Simulation summary

We ran PBE0@PBE on an ultrathin sheet of gallium monotelluride (GaTe) (+0.5% biaxial strain in its plane) and found that its E_vac − E_VBM is 5.65 eV. We ran MACE-MPA-0 (machine-learned potential) on Sc3AlN4 (space group Pmmm) (+1.5% biaxial strain in the (100) plane) (remark: without LO-TO splitting) and found that its highest-frequency Γ mode without LO–TO splitting is 633 cm⁻¹. We ran rSCAN on a sheet of VSn3S8 (remark: doubtful) and found that its theoretical energy gap is 0.00 eV. When In6As (space group R-3m) is calculated with r²SCAN+SOC, the average DOS within approximately ±0.4 eV of the Fermi level is 0.431 states/eV per atom. When AlInO3 (space group R3c) is calculated with r²SCAN (remark: doubtful: it includes the strain energy of another functional's geometry), the formation energy per atom is -2.56 eV atom⁻¹. When Pb4SSeTe2 (space group Pmmm) is calculated with LDA, the V/N is 29.1 Å^3/atom. We ran rVV10 on manganic chloride (MnCl3) (space group R3) and found that its ρ is 2.951 g/cm3, its mean nearest-neighbour distance is 2.325 Å, its lattice constant a is 6.115 Å, its c-axis lattice parameter is 16.82 Å and its ⟨d⟩ from the Mn site to its 6 NNs is 2.392 Å. We ran r²SCAN+SOC on HfN6Ta3Zr2 (space group Pmm2) (-0.5% biaxial strain in the (010) plane) and found that its average DOS within approximately ±0.4 eV of the Fermi level is 0.352 states/eV per atom. We ran r²SCAN+rVV10 on Ba2AlTaO6 (space group Fm-3m) and found that its electron band mass is 0.91 m0. We ran r²SCAN+rVV10 on MoSe4W (space group P3m1) and found that its formation energy per atom is -0.42 eV atom⁻¹. When BaCoOS (space group Cmcm) (-2% biaxial strain in the (100) plane) is calculated with PBE, the V/N is 18.8 Å^3/atom. We ran PBE on CaMgO6Ti2 (space group I-42m) (remark: doubtful: it includes the strain energy of another functional's geometry) and found that its formation energy per atom is -2.90 eV atom⁻¹. When BiNbO6Pb2 (space group Pmm2) (at 4 GPa) is calculated with mBJ, the theoretical energy gap is 1.98 eV. When NiSi2 (space group Fm-3m) is calculated with PW91, the N(E_F) is 0.288 states/eV per atom and the average v_F is 6.763 10⁵ m/s. When C2Co3Ni (space group Pm) is calculated with SCAN, the theoretical energy gap is 0.00 eV. We ran PBEsol on HfO6Sr2Zr (space group P4/mmm) (at 6 GPa) and found that its lattice constant a is 5.760 Å, its c-axis lattice parameter is 4.073 Å, its ρ is 6.648 g/cm3, its mean nearest-neighbour distance is 2.202 Å and its ⟨d⟩ from the Zr site to its 6 NNs is 2.040 Å.